First-principles data

We ran HSEsol+SOC on the (001) surface of Y2PtSi (P21/m) (7.3 Å film) (remark: doubtful) and found that its density of electronic states g(E) within roughly 0.2 eV on either side of the Fermi level is 0.201 states/eV per atom.

We ran HSE06 on the (010) surface of PdGaF6 (P-1) (3.7 Å film) and found that its density of electronic states g(E) within roughly 0.2 eV on either side of the Fermi level is 0.635 states/eV per atom.

When the neutral point defect Te_I in InTeI (C2/m) (relative to the pure elements, supercell of 36 atoms) is calculated with rVV10, the formation enthalpy is 1.89 eV.

When TiCu2Al (Fm-3m) is calculated with optPBE-vdW, the density of electronic states g(E) within roughly 0.4 eV on either side of the Fermi level is 0.464 states/eV per atom.

When ReOCl4 (I4) is calculated with r2SCAN, the largest single-site spin moment (m_max) is 0.384 μB.

We ran PBEsol on the (100) MgHf2Ni2 surface (P4/mbm) (14.4 Å thick film) and found that its density of electronic states g(E) within roughly 0.2 eV on either side of the Fermi level is 0.772 states/eV per atom.

We ran r2SCAN+rVV10 on the point defect Pd_Cu (13-fold site) in Ni2Cu7 (P-62m) (dopant: Pd, 4.76%) and found that its density of electronic states g(E) within roughly 0.4 eV on either side of the Fermi level is 0.647 states/eV per atom.

When the neutral point defect Se_i in Y4AsSe3 (Cmmm) (32 atoms per supercell) is calculated with BEEF-vdW, the density of electronic states g(E) within roughly 0.4 eV on either side of the Fermi level is 0.383 states/eV per atom.